| Compound | Symmetry | Case | Functional | Remark | Result |
|---|---|---|---|---|---|
| Al$_{4}$PAs$_{3}$ | I$\bar{4}$2m | Al$_{P}$ (q = 0) defect, 64-atom cell | r²SCAN+rVV10 | - | total spin magnetic moment of the cell 2 μ_B; max. atomic spin moment m$_{s}$ 0.350 μ_B |
| Cr$_{4}$BiSe$_{8}$ | R$\bar{3}$m | - | r²SCAN+rVV10 | - | DOS within ~0.4 eV of E$_{F}$ 0.350 states/eV per atom; spin polarisation of the electronic states near the Fermi level 74.68 %; max. atomic spin moment m$_{s}$ 3.136 μ_B |
| Ca3MgC6 | Pm | - | PBEsol | - | formation energy 0.0 eV atom⁻¹ |
| HfZrGe$_{2}$ | Pmc2$_{1}$ | - | HSE06 | - | computed energy band gap 0.0 eV |
| RhNi4Al5 | P4/mmm | (110) surface, 8.2 Å film | HSE06 | doubtful: it includes the strain energy of another functional's geometry | surface energy 1.8 J/m2 |
| CaYPt2 | P4/mmm | (110) surface, 7.3 Å film | r²SCAN | - | E$_{vac}$ − E$_{F}$ 3.3 eV |
| Cr$_{3}$Mn$_{3}$O$_{8}$ | C2/m | Ta$_{Cr}$ defect (site 1 of 2), 1 in 6 | r²SCAN+rVV10 | not the ground state | total spin magnetic moment of the cell 45 μ_B; max. atomic spin moment m$_{s}$ 4.297 μ_B |
| SnMoO$_{4}$ | I4$_{1}$md | - | PBEsol | not the ground state | V/N 12 Å³ per atom |
| V$_{2}$Nb$_{2}$C$_{3}$Si | P3m1 | Ta$_{V}$ defect (site 3 of 4), 8.33% Ta | r²SCAN | - | unit cell dimension a 3.079 Å; c 22.37 Å; average bond length at the dopant site (6 nearest neighbors) 2.180 Å; relative change in mean atomic volume 0.980 % |
| Mg$_{3}$HgS$_{4}$ | Cmmm | Hg$_{S}$ (q = 0) defect (next to 2 Hg and 4 Mg), 32-atom cell, from the pure elements | r²SCAN+D3(BJ)-ATM | - | E$_{f}$ 3.6 eV |
| Ca2CdAsBi | Cmc21 | (100) surface, 4.5 Å film | PBEsol | - | surface energy 0.7 J/m2 |
| Ta$_{4}$C$_{5}$ | I4/m | - | mBEEF | doubtful: it includes the strain energy of another functional's geometry | formation energy -0.1 eV atom⁻¹ |
| Y6LaSbO12 | R-3 | - | r²SCAN | - | formation energy -3.5 eV atom⁻¹ |
| ScHfCo$_{2}$ (1 1 0) surface | P4/mmm | 6.6 Å film | PET-OMat-S (machine-learned potential) | - | surface energy 1.7 J/m2 |
| HfZr$_{2}$SiC$_{4}$ (11$\bar{2}$0) surface | P3m1 | 6.9 Å film | vdW-DF2 | - | E$_{vac}$ − E$_{VBM}$ 3.6 eV |
| Zr3Te | P4/mmm | - | HSE06 | - | DOS within ~0.2 eV of E$_{F}$ 0.595 states/eV per atom; average Fermi velocity 4.629 10⁵ m/s |
| LaY$_{2}$In | I$\bar{4}$m2 | V$_{La}$ (q = 0) defect, 36-atom cell, from the pure elements | vdW-DF3-opt1 | doubtful: it includes the strain energy of another functional's geometry | E$_{f}$ 1.7 eV |
| BaTlSb (10$\bar{1}$0) surface | P6$_{3}$mc | 8.4 Å film | HSE06 | - | E$_{vac}$ − E$_{VBM}$ 3.3 eV |
| TaNb2Al9 | C2/m | (100) surface, 12.8 Å film | r²SCAN | - | DOS within ~0.2 eV of E$_{F}$ 0.597 states/eV per atom |
| HfSeH$_{2}$ | R3m | - | DD-PBE0 | - | computed largest eigenvalue gap in the neighborhood of the Fermi level 0.921 eV; computed HOMO-LUMO gap 0.921 eV |
| NbMoN (11$\bar{2}$0) surface | P3m1 | 7.7 Å film | PBEsol | - | surface energy 2.6 J/m2 |
| Rb$_{8}$K$_{4}$As$_{3}$P | Imm2 | - | PBEsol | - | formation energy -0.3 eV atom⁻¹ |
| GaAl$_{2}$P$_{3}$ | P3m1 | V$_{P}$ (q = 0) defect (next to 3 Al and 1 Ga), 24-atom cell | PBEsol+D3 | doubtful: the moment doesn't fit the electron count, so bands are partly filled on this k-mesh | total spin magnetic moment of the cell 0.778 μ_B; max. atomic spin moment m$_{s}$ 0.134 μ_B |
| Ti3Pd | Pm-3n | Cu substituting for Pd, 1 in 8 | optPBE-vdW | - | substitutional energy 1.1 eV |